First-principles data

[PBEsol ΔSCF on HSE06 geometries] Al2O3/In-terminated InP(001), mean line of the regular In atoms inside the InP in a stack (remark: one small model of the interface): E_B(In 3d, solid, from InP VBM) − E_B(In 3d, InCl3 gas, from E_vac) = -9.26 eV